Simulation summary

| Formula | Symmetry | System | Functional | Remark | Result |
|---|---|---|---|---|---|
| ordered Sc0.125Al0.875N | Cm | oxygen at an interstitial site, ordered phase of the alloy | HSE | - | shortest O–N separation, defect charge +2 1.24 Å; shortest O–N separation, defect charge +1 1.37 Å; shortest O–N separation, defect charge 0 1.48 Å; shortest O–Al separation, defect charge -2 1.84 Å |
| ordered In0.125Al0.875N | Cm | oxygen at an interstitial site, ordered phase of the alloy | HSE | - | shortest O–N separation, defect charge +1 1.38 Å; shortest O–N separation, defect charge 0 1.48 Å; shortest O–Al separation, defect charge -2 1.79 Å |
| Si2CN4 | Aea2 | interstitial O | HSE | this charge state isn't settled | shortest O–N separation, defect charge +1 1.32 Å; shortest O–N separation, defect charge 0 1.46 Å; shortest O–Si separation, defect charge -2 1.68 Å |